Computed values

| crystal | symmetry | system | method | remark | result |
|---|---|---|---|---|---|
| Ti | - | film, in (10-10) orientation,, t ≈ 10 Å, outermost Ti atoms replaced with Al | PBEsol | - | D(E) averaged from about 0.2 eV below to about 0.2 eV above E_F 1.271 states/eV per atom |
| CrNbSe4 | P2/m | sheet, 2 layers | rev-vdW-DF2 | - | D(E) averaged from about 0.2 eV below to about 0.2 eV above E_F 0.429 states/eV per atom; spin polarisation of the electronic states near the Fermi level 11.06 %; largest atomic spin magnetic moment 2.479 Bohr magnetons |
| (100) tetragonal AgAuCu2Sn2 surface | I4mm | 8.4 Å thick | PBE+D3 | doubtful | D(E) averaged from about 0.2 eV below to about 0.2 eV above E_F 0.405 states/eV per atom |
| orthorhombic AuIrNi2 | Pmmm | - | PBE | - | D(E) averaged from about 0.2 eV below to about 0.2 eV above E_F 1.478 states/eV per atom; Fermi velocity averaged over the Fermi surface 2.057 10⁵ m/s; spin polarisation of the electronic states near the Fermi level -1.43 %; VRH shear modulus G 73.65 GPa; modulus of elasticity (Hill average) 196.2 GPa; largest atomic spin magnetic moment 0.321 Bohr magnetons |
| GaSb | I-4m2 | (100) surface, 16.6 Å film | PBE+D3(BJ)+SOC | - | D(E) averaged from about 0.2 eV below to about 0.2 eV above E_F 0.446 states/eV per atom |
| (010) monoclinic B2FeNi surface | P21/m | 4.5 Å thick | LDA | doubtful | D(E) averaged from about 0.2 eV below to about 0.2 eV above E_F 0.657 states/eV per atom |
| (100) orthorhombic Au3K2 surface | Immm | 4.8 Å thick | PBEsol | doubtful | D(E) averaged from about 0.2 eV below to about 0.2 eV above E_F 0.398 states/eV per atom |
| (010) orthorhombic ordered W0.5Mo0.5GeSi surface | Cmmm | 16.2 Å thick | BLYP | - | D(E) averaged from about 0.2 eV below to about 0.2 eV above E_F 0.339 states/eV per atom |
| tetragonal FeTe | P4/nmm | two-dimensional (2D) nanosheet, number of layers: 1 | rev-vdW-DF2 | doubtful | D(E) averaged from about 0.2 eV below to about 0.2 eV above E_F 0.544 states/eV per atom; spin polarisation of the electronic states near the Fermi level -7.29 % |
| (11-20) hexagonal HfN2V surface | P-6m2 | 5.9 Å thick | PBEsol | - | D(E) averaged from about 0.2 eV below to about 0.2 eV above E_F 0.711 states/eV per atom |
| (110) orthorhombic Al2NiPt surface | Pmmm | 8.5 Å thick | r2SCAN | doubtful | D(E) averaged from about 0.2 eV below to about 0.2 eV above E_F 0.476 states/eV per atom |
| (10-10) rhombohedral IrPt surface | R-3m | 6.3 Å thick | LDA | - | D(E) averaged from about 0.2 eV below to about 0.2 eV above E_F 1.391 states/eV per atom |
| (110) Heusler AlNbNi2 surface | - | 8.4 Å thick | r2SCAN | - | D(E) averaged from about 0.2 eV below to about 0.2 eV above E_F 0.738 states/eV per atom |
| PbTiTe3 | R3m | - | PBE | - | D(E) averaged from about 0.2 eV below to about 0.2 eV above E_F 0.540 states/eV per atom |
| (110) rock-salt HfN surface | Fm-3m | 9.5 Å thick | PBE | - | D(E) averaged from about 0.2 eV below to about 0.2 eV above E_F 0.408 states/eV per atom |
| (10-10) trigonal MoN2Ta surface | P-3m1 | 5.0 Å thick | PBEsol | doubtful | D(E) averaged from about 0.2 eV below to about 0.2 eV above E_F 0.407 states/eV per atom |
| (100) δ-NbNi3 surface | - | 4.2 Å thick | r²SCAN+rVV10 | - | D(E) averaged from about 0.2 eV below to about 0.2 eV above E_F 0.801 states/eV per atom |
| (001) orthorhombic C3Ta2Ti surface | Immm | 18.7 Å thick | r2SCAN | - | D(E) averaged from about 0.2 eV below to about 0.2 eV above E_F 0.302 states/eV per atom |
| AlAu | - | film, in (100) orientation,, t ≈ 13 Å, outermost Al atoms replaced with Tl | PBEsol | - | D(E) averaged from about 0.2 eV below to about 0.2 eV above E_F 0.378 states/eV per atom |
| Ge2Th | - | film, in (001) orientation,, ca. 10 Å thick | r2SCAN | - | D(E) averaged from about 0.2 eV below to about 0.2 eV above E_F 0.537 states/eV per atom |
| (010) orthorhombic NbV surface | Cmmm | 18.6 Å thick | PBE | - | D(E) averaged from about 0.2 eV below to about 0.2 eV above E_F 1.499 states/eV per atom |
| rutile VO2 | P42/mnm | (100) surface, 11.5 Å film | PBE | - | D(E) averaged from about 0.2 eV below to about 0.2 eV above E_F 0.444 states/eV per atom; spin polarisation of the electronic states near the Fermi level 99.68 %; largest atomic spin magnetic moment 0.959 Bohr magnetons |
| dhcp La | P63/mmc | - | revPBE | - | D(E) averaged from about 0.2 eV below to about 0.2 eV above E_F 1.648 states/eV per atom |
| (001) orthorhombic FeNi surface | Pmma | 8.6 Å thick | PBEsol | - | D(E) averaged from about 0.2 eV below to about 0.2 eV above E_F 0.775 states/eV per atom; spin polarisation of the electronic states near the Fermi level -54.02 %; largest atomic spin magnetic moment 2.793 Bohr magnetons |